DFT results

ordered WTe1.5Se1.5 in P-1 was studied in DFT (r2SCAN) (remark: doubtful: it includes the strain energy of another functional's geometry), where its alloy formation enthalpy from the Cmcm parent compounds WTe3 and WSe3 equals 18.98 meV/atom.